First-principles data

crystal & space group & case & functional & volume [Å³/atom] \\
\hline
GaAl4P2As3 & I-4m2 & +1.5% uniaxial strain along [110] & LAK & 22.6 \\
chalcopyrite ZnSnN2 & I-42d & -1% biaxial strain in the (001) plane & M06-SX & 13.2 \\